First-principles data

cubic rubidium hexafluorotitanate (space group Fm-3m, No. 225) / DFT (PBEsol) / lattice constant a 8.594 Å
Zr3Fe(100) slab (space group Cmcm, No. 63), 6.5 Å thick film / HSE06 hybrid DFT (remark: doubtful: it includes the strain energy of another functional's geometry) / surface energy 1.77 J/m2
ZrSeH2 (space group R3m) / PET-OMAD-S (machine-learned potential) / volume 11.9 Å³/atom
CaIr2Zn4 (space group I4/mmm), (101) surface, 12.3 Å film / r2SCAN meta-GGA / mean distance to the nearest neighbour 2.540 Å / distance between the film's outermost nuclei 10.94 Å / shortest distance between two atoms 2.460 Å
V2Ru3Ge2 (space group R3m, No. 160) / PET-OMAD-S (machine-learned potential) / volume 14.2 Å³/atom
SrZnCl4 (space group I41/a), (001) surface, 7.1 Å film / HSE06 hybrid DFT / ionization potential 8.57 eV
Mg3ZnO4 (space group C2/m), neutral O vacancy (site 3 of 4), 32-atom cell / HSE06 hybrid DFT / calculated widest gap near the Fermi level 2.102 eV / calculated gap between filled and empty levels 2.102 eV
MoW2ZrS6Te2 (space group Imm2) / rVV10 / volume 21.6 Å³/atom
Sr8AsP5 (space group I-4, No. 82), Ca(Sr) (site 1 of 2), doped with 12.5% calcium / rev-vdW-DF2 / density of states within about 0.4 eV of the Fermi level 0.856 states/eV per atom
MnBi2GeS6 (space group R3), Mg substituting for Bi (site 1 of 2), 1 in 6 / PBEsol+DMFT (remark: not the ground state; doubtful: the result may owe much to the strain of another method's geometry) / largest lasting moment of a d shell in the paramagnet 4.448 μB / largest instantaneous moment of a d shell 4.517 μB
TiCoAl (space group I4mm) / BEEF-vdW (remark: doubtful: it includes the strain energy of another functional's geometry) / formation energy -0.43 eV/atom
HfZrB4 (space group P6/mmm) / SCAN+rVV10 / density of states within about 0.4 eV of the Fermi level 0.088 states/eV per atom
SrNi12B6 (space group R-3m) / r²SCAN+SOC / density of states within about 0.4 eV of the Fermi level 0.492 states/eV per atom
SbIn3S6 (space group P2_1/m, No. 11) / r²SCANh / calculated band gap 2.41 eV
Mg2NiSi (space group P6_3/mmc, No. 194) / PET-OMat-S (machine-learned potential) / elastic constant C44 67.06 GPa / Poisson's ratio (Hill average) 0.171 / longitudinal speed of sound in a polycrystal 6.897 km/s / transverse speed of sound in a polycrystal 4.346 km/s / elastic Debye temperature 566.8 K
NbNi2Sn (space group Fm-3m), (110) surface, 13.0 Å film / HSE12s (remark: doubtful: it includes the strain energy of another functional's geometry) / surface energy 1.86 J/m2